At the rigid-ion Morse (force field) level, Mg$_4$ZnNi$_3$O$_8$ (P$\bar{6}$m2) (remark: doubtful: the cell and its end members may not have kept one structure) shows an energy relative to the composition-weighted average of MgZnO$_2$ and MgNiO$_2$ in their P3m1 forms of -6.623 meV atom⁻¹.

According to r²SCAN, the (110) surface of Nb5Ru (P4/mmm) (4.5 Å film) has a mean distance to the closest neighbouring atom of 2.618 Å, a geometric slab thickness excluding atomic radii of 2.234 Å and a minimum nearest-neighbour distance of 2.526 Å.

According to r²SCAN, a Ni$_6$BSn$_2$(111) slab (Fm$\bar{3}$m) (film thickness 4.3 Å) has a surface energy σ of 1.4 J/m².

According to r²SCAN, Ba$_5$Ca (Amm2) has a mean atomic volume of 61 Å3/atom.

At the HSE level, C substituting for N (next to 3 Ga and 1 Mg) in MgGa2SnN4 (Pm) (1 in 16) shows a calculated max. energy gap near E$_F$ of 1.753 eV, a calculated energy gap between occupied and unoccupied states of 1.753 eV, a net magnetic moment of the simulation cell (spin only) of 1 Bohr magnetons and a largest atomic spin magnetic moment of 0.510 Bohr magnetons.

According to r²SCAN, a tantalum-for-tellurium substitution ($\mathrm{Ta_{Te}}$) in a sheet of TeSe$_2$ (site fraction 1/16) (remark: doubtful) has a workfunction of 4.8 eV.

According to rev-vdW-DF2, a free-standing 2D crystal of HgSe (Pnma) (1-layer-thick film) has a directionally averaged hole effective mass (harmonic mean) of 0.285 m_e.

At the MEAM (force field) level, Ti4Co3 (P63/m) shows an incompressibility of 153 GPa.